Simulation summary

DFT-r2SCAN gives Os3Zn2B2 (space group P63/mmc, hexagonal) a compression modulus of 228 GPa.

DFT-r2SCAN predicts that Ti2FeCo3GaGe (space group R3m, rhombohedral) has a shear modulus of 110 GPa and an elastic modulus of 274 GPa.

DFT-r2SCAN gives PbY7N7 (space group P4/mmm) a compression modulus of 131 GPa.

DFT-r2SCAN gives TaRu3 (space group P-6m2) a compression modulus of 284 GPa.

DFT-HSE06 gives BaCaTi2O6 (space group Pmc21, orthorhombic) a computed electronic band gap of 3.86 eV.

DFT-r2SCAN predicts that the (201) surface of Ca3Lu2Ge5 (space group Pnma) has a surface energy of 0.95 J/m^2.

DFT-r2SCAN gives LiTiZn2 (space group Fm-3m, cubic) a shear modulus of 43 GPa and an elastic modulus of 109 GPa.

DFT-r2SCAN predicts that PdTl2 (space group I4/mcm, tetragonal) has a crystallographic density Dx of 12.65 g cm⁻³, a formation energy with respect to competing phases of 5 meV per atom, an atomization energy per atom of 2.92 eV per atom and a density of states at the Fermi energy of 0.40 per eV per atom.

DFT-r2SCAN gives ThAuH (100) (space group Cmcm, orthorhombic) a surface energy of 1.39 J/m^2.

DFT-r2SCAN predicts that Sc3HfN (space group R-3m, rhombohedral) has an atomic volume of 18.9 Å3/atom.

DFT-r2SCAN gives Ni6GeP2 (space group P-62c, hexagonal) a total magnetic moment per atom of 0.00 μB per atom.

DFT-r2SCAN gives Ru2Ta3O10 (103) (space group P42/mnm, tetragonal) a vacuum work function of 5.40 eV.

DFT-r2SCAN gives TiW2Au (space group P4/nmm, tetragonal) a crystallographic density Dx of 15.74 g cm⁻³, a formation energy with respect to competing phases of 8 meV per atom, an atomization energy per atom of 6.25 eV per atom and a density of states at the Fermi energy of 0.30 per eV per atom.

r²SCAN+rVV10 gives the (0001) surface of NaTaB3 (space group R-3m) a surface energy of 0.59 J/m^2.

DFT-PBEsol predicts that LaCuSb2 (103) (space group P4/nmm, tetragonal) has a surface energy of 0.89 J/m^2.

DFT-HSE06 predicts that Na2Sr4(O2)5 (space group P21/c, monoclinic) has a computed minimum direct band gap of 4.74 eV and a computed E_gap with SO coupling of 4.73 eV.

DFT-r2SCAN gives Sc2HfTaOs4 (01-12) (space group R-3m, rhombohedral) a surface energy of 3.03 J/m^2.

HSEsol predicts that Bi12CuIn19O48 (space group P-1, triclinic) has a formation enthalpy of -1.36 eV per atom.

DFT-r2SCAN gives the (211) surface of Mg4Ir7Si6 (space group Im-3m) a surface energy of 1.72 J/m^2.

DFT-r2SCAN gives RbNi12Be8CdAs4 (space group Pmmm, orthorhombic) a total magnetic moment per atom of 0.00 μB per atom.

r²SCAN+rVV10 gives CsDyTe4 (space group P4/nbm, tetragonal) a formation enthalpy of -1.12 eV per atom.

DFT-r2SCAN gives actinium sesquioxide (111) (space group Ia-3, cubic) an ionization potential (semilocal DFT) of 4.81 eV and an EA (semi-local DFT) of 1.77 eV.

DFT-r2SCAN predicts that the (0001) surface of Li3Ga6N7 (space group R-3m) has a VBM depth below vacuum of 3.87 eV.

DFT-r2SCAN predicts that MnHf2N4 (space group Pnnm) (remark: the magnetic order is undecided) has a total magnetic moment per atom of 0.43 μB per atom.

HSE06 with spin-orbit coupling where it matters, at 300 K predicts that BaMgO2 (space group P3121, trigonal) has a m*_DOS,e (HSE06) of 0.44 m_0.

HSE06, as a correction to r²SCAN+rVV10 gives Cu4In3AlSe8 (001) (space group P1, triclinic) a HSE06 depth of the valence band maximum below the vacuum level of 5.71 eV and a HSE06 electron affinity of the most stable surface of 4.60 eV.

r²SCANh predicts that PdIn14Ge6S28 (space group P-1, triclinic) has a formation enthalpy of -0.57 eV per atom.

DFT-r2SCAN predicts that Si7B5C7 (space group Cm) has a computed electronic band gap of 2.46 eV.

r²SCAN+rVV10 gives the (110) surface of Cs2GeCl4 (space group Pnma) a surface energy of 0.24 J/m^2.

DFT-r2SCAN predicts that YAl3Se6 (space group P-31c) has an atomic volume of 36.5 Å3/atom.

RPBE predicts that Pd4Cu5Zn (space group R3m, rhombohedral) has a hydrogen adsorption energy calculated with the RPBE functional of -0.26 eV.

HSEsol predicts that LiP3H2 (space group Cc, monoclinic) has a computed electronic band gap of 2.65 eV.